First-principles data

[r2SCAN ΔSCF on r2SCAN+rVV10 geometries] TiN(100) (clean surface), surface Ti atom (bonded to 5 N, and to 2 C of the adsorbate; 0.1 Å below the adsorbate-free surface's top heavy atom) beside intact adsorbed thiophene, adsorbed at a surface density of 0.86 × 10¹⁴ per cm² (remark: its lab check passed, but had no case like this; its calibration, in a metal, may not carry over): core-level Ti 2p3/2 binding energy (from the Fermi level, calibrated to one measured line) = 454.88 eV
[RPBE ΔSCF on r2SCAN+rVV10 geometries] clean (001) face of TiSi2 in the C54 structure, surface Ti atom (bonded to 8 Si, and to I of the adsorbate; 0.1 Å above the adsorbate-free surface's top heavy atom; one of 2 alike) beside intact adsorbed HfI4, adsorbed at a surface density of 0.64 × 10¹⁴ per cm² (remark: its lab check passed, but had no case like this; the thin slab distorts; the surface is metastable, as it has a lower form; its calibration, in a metal, may not carry over): core-level Ti 2p3/2 binding energy (from the Fermi level, calibrated to one measured line) = 453.95 eV
[r2SCAN ΔSCF] monoclinic HfO2(010) between TiN(001) electrodes with 7.5 more O per nm², Ti atom (bonded to 5 N at 1.91 to 2.09 Å; 2.1 Å from the defect's centre; 0.4 Å into the electrode from the electrode's outer plane) at an O vacancy (1.6 Å into the monoclinic HfO2(010) from the electrode's outer plane) in a stack (remark: atoms' shifts narrowly missed their lab check; one small model of the interface; a lower structure may be missing): core-level Ti 2p3/2 binding energy (from the Fermi level, calibrated to one measured line) = 455.36 eV, core-level Ti 2p binding-energy shift (relative to the mean line inside the electrode without the defect) = 0.21 eV